compound; symmetry; system; functional; remark; a_iso(¹¹B) [MHz]; dipolar hyperfine coupling T of ¹¹B (A∥ = a_iso + 2T) [MHz]; C_Q(¹¹B) [MHz]; spin-up minus spin-down electron count in the atom's Voronoi cell [electrons]
BN; F-43m; O on N's site next to a vacancy of N, charge +1, spin 1/2, about Cs symmetry, nucleus: B with 4 N at 1.54 to 1.57 Å, 3.92 Å from the atom with the most spin, mean of 2 alike; PBEsol on HSE06 geometries; this charge is never the stable one; 6.47; 1.37; -0.06; 0.010